DFT results

Ir(111) with a quarter monolayer of O adsorbed at fcc hollows in a (2×2) pattern, surface Ir atom (bonded to O and 9 Ir, and to N of the adsorbate; 1.1 Å below the adsorbate-free surface's top heavy atom) beside intact adsorbed aniline, adsorbed at an areal density of 0.98/nm² by r2SCAN+rVV10 (remark: a bond of the surface opens) → bond length Ir-O 2.09 Å, shortest bond length Ir-Ir 2.65 Å, longest bond length Ir-Ir 2.92 Å, bond length Ir-N (to the adsorbate) 2.14 Å